Calculated properties

At the r²SCAN level, orthorhombic ordered W$_{0.5}$Mo$_{0.5}$N (space group No. 25) (+1.5% uniaxial strain along [010]) shows a longest distance from W to its first shell of neighbours of 2.204 Å and a mean transverse strain of -0.406 %.
According to rev-vdW-DF2, WMo3O12 (space group Pm) (+0.75% biaxial strain in the (001) plane) has a longest distance from W to its first shell of neighbours of 2.101 Å and a strain normal to the (001) plane of -1.153 %.